DFT results

GeSi5 in C2/m, -1.5% [001] uniaxial strain, lateral dimensions fixed by GFN1-xTB (tight binding) => E(ε) − E(0) 2.697 meV per atom, stress along the uniaxial loading direction (positive for tension) -2.619 GPa
ordered YTa0.5Nb0.5O4 in C2, uniaxial strain ε = +2.4% along [100] by MACE-MPA-0 (machine-learned potential) => E(ε) − E(0) 2.916 meV per atom, stress along the uniaxial loading direction (positive for tension) 2.629 GPa
ordered Cd0.6Zn0.4O in R-3m, uniaxial strain ε = +1% along [0001] by PET-MAD-S 1.6 (machine-learned potential) => E(ε) − E(0) 0.669 meV per atom, stress along the uniaxial loading direction (positive for tension) 1.846 GPa
ordered PbZr0.5Ti0.5O3 in Amm2, (001) plane strained biaxially by +3% by GGA-PBEsol => E(ε) − E(0) 19.63 meV per atom, mean biaxial stress (tension positive) 7.697 GPa
Ge2SiN4 in I-42d, (001) plane strained biaxially by +1% by GGA-PBE => E(ε) − E(0) 1.880 meV per atom, mean biaxial stress (tension positive) 2.823 GPa
Fe6CoPt in P4/mmm, +1% biaxial strain in the (001) plane by PET-OMat-S (machine-learned potential) => E(ε) − E(0) 1.277 meV per atom, mean biaxial stress (tension positive) 1.677 GPa
ordered Mg0.5Cd0.25Zn0.25Se in Pm, uniaxial strain ε = -2% along [100] by revPBE => E(ε) − E(0) 2.123 meV per atom, stress along the uniaxial loading direction (positive for tension) -1.185 GPa
ordered Na0.5Li0.5Mn2S4 in F-43m, (110) plane strained biaxially by +1% by PET-OMat-S (machine-learned potential) => E(ε) − E(0) 0.470 meV per atom, mean biaxial stress (tension positive) 0.489 GPa